crystal, space group, system, method, result, experiment
C6H18N8O6S2, P-1, under biaxial strain of -2.4% in the (001) plane, HSE06+D3, calculated band gap 4.3 eV, -
W2B3, Cmcm, with the lattice vectors of Cr2B3, r2SCAN, bulk modulus 722 GPa, -
KBaP, F-43m, -, HSE06, lattice constant a 7.630 Å; density 3.101 g/cm³; mean distance to the nearest neighbour 3.304 Å; shortest distance from Ba to its first shell of neighbours 3.304 Å; longest distance from Ba to its first shell of neighbours 3.304 Å, -
rhombohedral BiFeO3, R3c, sheared by +6.75% between the [1-100] and [0001] axes, r2SCAN+rVV10, net magnetic moment 0.0 μB/atom, "BiFeO3 (perovskite): saturation moment per atom = 0.01 μB (in a saturating field, 5 K, weak ferromagnetism of canted antiferromagnet, epitaxial film, SQUID magnetometry)"
TaCoPtAl, F-43m, -, r2SCAN, reflectance at 589 nm 47.73 %; refractive index at 589 nm 4.448; extinction coefficient at 589 nm 2.088; refractive index at 193 nm 2.241; extinction coefficient at 193 nm 2.274, -
CaAgTeBr, R-3m, -, PET-MAD-S 1.6+D3(BJ) (machine-learned potential), formation energy -1.4 eV/atom, -
LiCd2GaSe4, I-4, -, MGGAC, calculated band gap 2.6 eV, -
YRu2Cd3, P6/mmm, at 10 GPa, r2SCAN+D3(BJ), volume 18 Å³/atom, -